Simulation summary

Q: What does transition-state theory on RPBE with r2SCAN+rVV10's prefactor give for a single Cu adatom on Al(111) with 0.25 ML Ge substituted into the top layer (remark: not checked against measurements; the adatom is metastable, as it's lower once it enters or rearranges the surface; the added element's arrangement is assumed)?
A: The exchange rate per path with a surface atom at 25 °C is 1.7e+10 s⁻¹ and the exchange rate per path with a surface atom at 100 °C is 4.6e+10 s⁻¹.

Task: estimate the transition-state theory on r2SCAN+rVV10 result for a single Pt atom adsorbed on Cu(110) at a biaxial strain of −3% (remark: not checked against measurements; the adatom is metastable, as it's lower once it enters or rearranges the surface; the prefactor is assumed, and may be tenfold off).
Answer: exchange rate per path with a surface atom at 25 °C 2.9e+09 s⁻¹, exchange rate per path with a surface atom at 100 °C 1.1e+10 s⁻¹ and exchange rate per path with a surface atom at 250 °C 4.7e+10 s⁻¹

Task: estimate the transition-state theory on PBEsol with r2SCAN+rVV10's prefactor result for a single Pd adatom on Mo(211) (remark: the same calculation in r2SCAN+rVV10 missed its lab check on barriers; the prefactor is assumed, and may be tenfold off).
Answer: exchange rate per path with a surface atom at 25 °C 1.5e-16 s⁻¹, exchange rate per path with a surface atom at 100 °C 6.3e-11 s⁻¹, exchange rate per path with a surface atom at 250 °C 0.00016 s⁻¹ and exchange rate per path with a surface atom at 400 °C 0.59 s⁻¹

Task: estimate the transition-state theory on RPBE result for a lone tungsten adatom on a pseudomorphic Ru monolayer film on Pt(111) (remark: not checked against measurements; the adatom is metastable, as it's lower once it enters or rearranges the surface; the added element's arrangement is assumed; the prefactor is assumed, and may be tenfold off).
Answer: exchange rate per path with a surface atom at 25 °C 3100 s⁻¹, exchange rate per path with a surface atom at 100 °C 290000 s⁻¹, exchange rate per path with a surface atom at 250 °C 5.5e+07 s⁻¹ and exchange rate per path with a surface atom at 400 °C 1.1e+09 s⁻¹

Task: estimate the transition-state theory on PBEsol result for a single Co adatom on Ru(0001) with Mg in a quarter of its top layer (remark: not checked against measurements; the added element's arrangement is assumed; the prefactor is assumed, and may be tenfold off).
Answer: exchange rate per path with a surface atom at 25 °C 1.6e-17 s⁻¹, exchange rate per path with a surface atom at 100 °C 1.4e-11 s⁻¹, exchange rate per path with a surface atom at 250 °C 8.1e-05 s⁻¹ and exchange rate per path with a surface atom at 400 °C 0.45 s⁻¹